DFT results

| Compound | Symmetry | System | Theory | Remark | Energy of formation [eV] |
|---|---|---|---|---|---|
| CoPtNi3Al3 | Pm | neutral C interstitial, 24-atom cell, from the pure elements | SevenNet-0 (machine-learned potential) | - | 1.62 |
| CaCu12 | C2/m | neutral Cu vacancy (V_Cu) (site 3 of 3), 26-site supercell, μ_Ca at the Ca-rich limit | PET-MAD-S 1.6 (machine-learned potential) | - | 1.01 |
| Ca3Mg4La | P4/mmm | neutral La-on-Mg antisite defect (La_Mg) (next to 4 Ca and 4 La), 32-site supercell, all Δμ = 0 relative to the elemental phases | DFT-PBEsol | - | 0.34 |
| ZrCl | - | neutral Cl-on-Zr antisite defect (Cl_Zr) in a sheet, 36-site supercell, μ_Zr at the Zr-rich limit | vdW-DF2 | doubtful: it includes the strain energy of another functional's geometry | 2.88 |
| Ca9Bi3N2 | P-3m1 | neutral N vacancy (V_N), 28-site supercell, all Δμ = 0 relative to the elemental phases | MACE-MPA-0 (machine-learned potential) | - | 3.49 |
| MnPdCu4 | F-43m | neutral Cu vacancy, 24-atom cell, from the pure elements | DFT-HSE06 | doubtful: it includes the strain energy of another functional's geometry | 0.49 |
| CdO | P63mc | neutral Cd vacancy (site 1 of 2), 32-atom cell, O-rich | DFT-r2SCAN | - | 3.24 |
| Ba6PtAu2Zn | R3 | neutral Au vacancy (next to 1 Zn), 30-atom cell, from the pure elements | DFT-r2SCAN | - | 1.51 |
| TiSnS3Se | - | neutral S vacancy (V_S) (site 2 of 3) in a sheet, 36-site supercell, all Δμ = 0 relative to the elemental phases | DFT-r2SCAN | - | 0.37 |
| Zr3Ge | P1 | neutral Zr interstitial, 32-atom cell, Zr-rich | DFT-HSE06 | doubtful: it includes the strain energy of another functional's geometry | 3.33 |
| TaNbInC | P-6m2 | neutral Ta-on-In antisite defect (Ta_In) (next to 6 In and 6 Ta), 32-site supercell, all Δμ = 0 relative to the elemental phases | DFT-PBEsol | - | 0.46 |
| Mg3Sc4Cu | P4/mmm | neutral Mg vacancy (12-fold site), 32-atom cell, from the pure elements | DFT-HSE06 | doubtful: it includes the strain energy of another functional's geometry | 1.82 |
| InGa6P5As2 | R3m | neutral Ga vacancy (V_Ga) (site 1 of 6), 42-site supercell, all Δμ = 0 relative to the elemental phases | PBEsol+D3 | doubtful: it includes the strain energy of another functional's geometry | 4.37 |
| W3Ge | Pm-3n | neutral W vacancy (V_W), 32-site supercell, μ_W at the W-rich limit | DFT-HSE06 | doubtful: it includes the strain energy of another functional's geometry | 1.27 |
| PbOsO3 | I41/amd | neutral Pb vacancy (V_Pb), 40-site supercell, all Δμ = 0 relative to the elemental phases | DFT-r2SCAN | - | 0.93 |
| Sc3SnCN | P-3m1 | neutral Sc-on-Sn antisite, 36-atom cell, from the pure elements | DFT-HSE06 | doubtful: it includes the strain energy of another functional's geometry | 1.27 |
| Sr3AuSn3 | P-1 | neutral Sn vacancy (V_Sn) (next to 2 Sn), 28-site supercell, all Δμ = 0 relative to the elemental phases | DFT-PBEsol | - | 1.85 |
| ZrSn3S7Se | P3m1 | neutral Sn vacancy (site 2 of 3), 36-atom cell, from the pure elements | PET-MAD-S 1.6+D3(BJ) (machine-learned potential) | - | 6.24 |
| HfIrRh2 | P4/mmm | neutral Hf vacancy (V_Hf), 32-site supercell, all Δμ = 0 relative to the elemental phases | DFT-HSE06 | doubtful: it includes the strain energy of another functional's geometry | 6.99 |
| Ge3Si3N8 | P-6 | neutral Si self-interstitial (Si_i), 28-site supercell, all Δμ = 0 relative to the elemental phases | DFT (LDA) | doubtful: it includes the strain energy of another functional's geometry | 1.95 |
| Ba2Ga3Sn | Pmm2 | neutral Sn-on-Ga antisite defect (Sn_Ga) (next to 2 Ga and 1 Sn), 24-site supercell, all Δμ = 0 relative to the elemental phases | PET-OMAD-S (machine-learned potential) | - | -0.19 |
| GeSi4O10 | F222 | neutral O vacancy (V_O) (site 1 of 3), 30-site supercell, all Δμ = 0 relative to the elemental phases | optB88-vdW | doubtful: it includes the strain energy of another functional's geometry | 3.99 |
| MnPd7 | Fm-3m | neutral Mn vacancy, 32-atom cell, Pd-rich | DFT-HSE06 | not the ground state; doubtful: it includes the strain energy of another functional's geometry | 0.26 |
| PdAu9Ag2 | P4/mmm | neutral Pd-on-Ag antisite defect (Pd_Ag), 24-site supercell, all Δμ = 0 relative to the elemental phases | DFT-r2SCAN | - | -0.18 |
| ScPdAuZn | F-43m | neutral Au-on-Pd antisite, 32-atom cell, from the pure elements | MACE-MPA-0 (machine-learned potential) | - | 0.34 |
| Mg2SiO4 | I-42d | neutral O vacancy (V_O), 56-site supercell, all Δμ = 0 relative to the elemental phases | vdW-DF2 | doubtful: it includes the strain energy of another functional's geometry | 6.36 |
| BaSn4Sb2 | R-3m | neutral Sn vacancy (V_Sn) (10-fold site), 28-site supercell, all Δμ = 0 relative to the elemental phases | optB86b-vdW | doubtful: it includes the strain energy of another functional's geometry | 0.09 |
| TaW3S7Se | Pm | neutral interstitial Cu atom (Cu_i), 24-site supercell, all Δμ = 0 relative to the elemental phases | PET-MAD-S 1.6 (machine-learned potential) | doubtful: it includes the strain energy of another functional's geometry | 0.21 |
| Nb4AlC2As | P-6m2 | neutral Al interstitial, 32-atom cell, from the pure elements | DFT (LDA) | doubtful: it includes the strain energy of another functional's geometry | 0.66 |
| GeSi13C2 | Cm | neutral interstitial O atom (O_i), 32-site supercell, all Δμ = 0 relative to the elemental phases | DFT-HSE06 | doubtful: it includes the strain energy of another functional's geometry | -3.08 |
| Pt3Pd13 | Amm2 | neutral Pd vacancy (site 1 of 7), 32-atom cell, Pd-rich | DFT-HSE06 | doubtful: it includes the strain energy of another functional's geometry | 1.33 |
| IrAl6Si2 | P31m | neutral Al vacancy (V_Al) (4-fold site), 27-site supercell, all Δμ = 0 relative to the elemental phases | DFT-PBEsol | - | 1.78 |